Calculated properties

Q: What does r2SCAN give for Rh2O3(II)-type indium oxide (+1.5% biaxial strain in the (001) plane)?
A: The maximum distance from O to its first-shell neighbors is 2.330 Å and the lattice strain Δd/d0 of the (001) planes is -1.302 %.

Task: estimate the HSE06 result for orthorhombic tridymite (SiO2) (C2221) (-1% biaxial strain in the (001) plane).
Answer: maximum distance from O to its first-shell neighbors 1.610 Å

Q: What does r2SCAN+D3(BJ) give for HgNO2 (mercurous nitrite) (P21/c) (at 6 GPa)?
A: The maximum distance from O to its first-shell neighbors is 1.274 Å and the volumetric strain is -21.93 %.

Q: What does PBEsol give for AgTeO (P1) (-3% biaxial strain in the (001) plane)?
A: The maximum distance from O to its first-shell neighbors is 1.915 Å and the lattice strain Δd/d0 of the (001) planes is 4.278 %.

Q: What does r2SCAN give for MgZnO2 (Cmmm) (-1.5% biaxial strain in the (001) plane)?
A: The maximum distance from O to its first-shell neighbors is 2.005 Å and the lattice strain Δd/d0 of the (001) planes is 1.555 %.

Task: estimate the r2SCAN result for WInO4 (P21/c) (-1.2% uniaxial strain along [100]).
Answer: maximum distance from O to its first-shell neighbors 2.164 Å and mean strain normal to the load axis 0.411 %

Task: estimate the HSE06+D3 result for NO2 (P-1) (at 4 GPa).
Answer: maximum distance from O to its first-shell neighbors 1.188 Å

Task: estimate the HSE06 result for K2Cd2OSe2 (C2/m) (-1.5% biaxial strain in the (010) plane).
Answer: maximum distance from O to its first-shell neighbors 2.101 Å and lattice strain Δd/d0 of the (010) planes 0.774 %

Task: estimate the r2SCAN result for alpha-V2O5 (Pmmn) (-0.5% biaxial strain in the (001) plane).
Answer: maximum distance from O to its first-shell neighbors 2.024 Å and lattice strain Δd/d0 of the (001) planes 1.091 %

Q: What does r2SCAN give for Bi4O7 (P-1) (+1% biaxial strain in the (001) plane)?
A: The maximum distance from O to its first-shell neighbors is 2.659 Å.

Q: What does r2SCAN+D3(BJ) give for CuSiO3 (copper metasilicate) (Pmma) (-1% biaxial strain in the (001) plane) (remark: not the ground state)?
A: The maximum distance from O to its first-shell neighbors is 1.656 Å and the lattice strain Δd/d0 of the (001) planes is 1.289 %.

Task: estimate the r2SCAN result for ScAlO3 (scandium aluminate) (P21/m) (+1.5% biaxial strain in the (100) plane).
Answer: maximum distance from O to its first-shell neighbors 2.185 Å and lattice strain Δd/d0 of the (100) planes -1.549 %

Q: What does PBEsol give for ferroelectric sodium nitrite (at 5 GPa)?
A: The maximum distance from O to its first-shell neighbors is 1.264 Å and the volumetric strain is -13.07 %.

Task: estimate the r2SCAN result for theta-alumina (C2/m) (at 4.5 GPa).
Answer: maximum distance from O to its first-shell neighbors 1.980 Å and volumetric strain -2.077 %

Task: estimate the r2SCAN result for Ca3WO6 (C2/m) (-3% uniaxial strain along [100]).
Answer: maximum distance from O to its first-shell neighbors 1.923 Å and mean strain normal to the load axis 0.680 %

Task: estimate the r2SCAN result for CaPtAs2O8 (C2/m).
Answer: maximum distance from O to its first-shell neighbors 1.732 Å

Task: estimate the r2SCAN+rVV10 result for MoO2I2 (C2/c) (at 2 GPa).
Answer: maximum distance from O to its first-shell neighbors 1.872 Å and volumetric strain -5.077 %

Q: What does r2SCAN give for Ba3SiO (Imma) (at 3 GPa)?
A: The maximum distance from O to its first-shell neighbors is 2.692 Å and the volumetric strain is -6.179 %.

Task: estimate the HSE06 result for Fr2CuAgO4 (Amm2) (+1% uniaxial strain along [100]).
Answer: maximum distance from O to its first-shell neighbors 1.987 Å and mean strain normal to the load axis -0.239 %

Q: What does r2SCAN give for Ta2O5 (Pmmn) (-1.5% uniaxial strain along [010])?
A: The maximum distance from O to its first-shell neighbors is 2.171 Å and the mean strain normal to the load axis is 0.529 %.

Q: What does r2SCAN+D3(BJ) give for PtSeSO8 (Cm) (-1.6% biaxial strain in the (010) plane)?
A: The maximum distance from O to its first-shell neighbors is 1.717 Å.

Q: What does r2SCAN give for Ba2SrO3 (Cmcm)?
A: The maximum distance from O to its first-shell neighbors is 2.807 Å.

Q: What does PBEsol give for TiO2 (titanium dioxide) (Pna21) (-1% uniaxial strain along [010])?
A: The maximum distance from O to its first-shell neighbors is 1.804 Å and the mean strain normal to the load axis is 0.437 %.

Task: estimate the r2SCAN result for Mg2SO (Cmmm).
Answer: maximum distance from O to its first-shell neighbors 2.036 Å